Computed values

We ran HSE06 on LiBa4Bi3O12 [Im-3m] (-2% uniaxial strain along [111]) and found that its computed smallest direct gap is 2.068 eV, its energy relative to the unstrained cell is 3.189 meV/atom and its uniaxial stress, positive in tension is -3.216 GPa.

When C6H2Br2N2O [P212121] (under 4 GPa) is calculated with SOGGA11, the hole mass (harmonic mean over directions) is 4.706 m_e.

We ran BEEF-vdW on Ca2Ni2Al [Immm] and found that its volume is 20 Å³/atom.

We ran r2SCAN on beta-Ga2O3 [C2/m] and found that its formation energy is -2.1 eV/atom. In the lab, it shows a formation enthalpy of -1089.1 kJ/mol (β, monoclinic).